Simulation summary

With r²SCAN, we obtain for monoclinic Eu5Pt2 (C2/c, no. 15) a spontaneous magnetization of 1.96 T and a spin polarization at EF of 52 %.

With r2SCAN+U, we obtain for trigonal Fe2La2LiO12Po2 (P3, no. 143) a spontaneous magnetization of 0.40 T.

Calculations on monoclinic Cu3IrLa6O16Sr2 (C2/m, no. 12) with r2SCAN+U yield a spontaneous magnetization of 0.060 T.

Calculations on tetragonal MoPd3 (I4/mmm, no. 139) with r²SCAN yield a spontaneous magnetization of 0.12 T and a spin polarization at EF of 13 %.

Calculations on triclinic F6FeNa2Sn (P1, no. 1) with r2SCAN+U yield a spontaneous magnetization of 0.33 T.

Calculations on tetragonal Fe2LuSi2 (I4/mmm, no. 139) with r²SCAN yield a spontaneous magnetization of 0.77 T and a spin polarization at EF of 4 %.

With r²SCAN, we obtain for orthorhombic InNbTi3 (Cmcm, no. 63) a spontaneous magnetization of 0.24 T and a spin polarization at EF of 16 %.

With r²SCAN, we obtain for orthorhombic Co3CuS8Sn2 (Imm2, no. 44) a spontaneous magnetization of 0.094 T and a spin polarization at EF of -100 %.

Calculations on rhombohedral Cs2I6LiNp (R-3m, no. 166) with r2SCAN+U yield a spontaneous magnetization of 0.10 T.

Calculations on TaNi14Zn (P4/mmm) with r²SCAN yield a spontaneous magnetization of 0.47 T and a spin polarization at EF of -74 %.

With r²SCAN, we obtain for tetragonal Ni2PdPt (P4/mmm, no. 123) a spontaneous magnetization of 0.56 T and a spin polarization at EF of -71 %.

Calculations on triclinic BFeLiO3 (P1, no. 1) with r2SCAN+U yield a spontaneous magnetization of 0.26 T.

Calculations on triclinic Am3O12Ti4Y (P1, no. 1) with r2SCAN+U yield a spontaneous magnetization of 0.29 T and a spin polarization at EF of 73 %.

Calculations on Fr2AgPuBr6 (Fm-3m) with r2SCAN+U yield a spontaneous magnetization of 0.16 T.

Calculations on tetragonal CoIn3Ti12 (P4/mmm, no. 123) with r²SCAN yield a spontaneous magnetization of 0.63 T and a spin polarization at EF of 12 %.

Calculations on tetragonal BiLa5Rh2 (I4/mcm, no. 140) with r²SCAN yield a spontaneous magnetization of 0.031 T and a spin polarization at EF of -20 %.

Calculations on K3Mg2CoF9 (P-3m1) with r2SCAN+U yield a spontaneous magnetization of 0.18 T.

Calculations on tetragonal Fe5TaV4 (P4/mmm, no. 123) with r²SCAN yield a spontaneous magnetization of 0.42 T and a spin polarization at EF of 27 %.

With r²SCAN, we obtain for monoclinic Ce6In14Pt11 (C2/m, no. 12) a spontaneous magnetization of 0.10 T and a spin polarization at EF of 21 %.

Calculations on monoclinic MnRuSb6 (C2/m, no. 12) with r2SCAN+rVV10 yield a spontaneous magnetization of 0.17 T and a spin polarization at EF of -11 %.

Calculations on cubic Br6Cs2NaPu (Fm-3m, no. 225) with r2SCAN+U yield a spontaneous magnetization of 0.15 T.

With r²SCAN, we obtain for monoclinic Be2Mn3Si4 (C2/c, no. 15) a spontaneous magnetization of 0.12 T and a spin polarization at EF of -100 %.

With r²SCAN, we obtain for monoclinic Fe3NiP4 (Pm, no. 6) a spontaneous magnetization of 0.20 T and a spin polarization at EF of 30 %.

With r²SCAN, we obtain for CuRhAsO6 (P-31c) a spontaneous magnetization of 0.39 T and a spin polarization at EF of -99 %.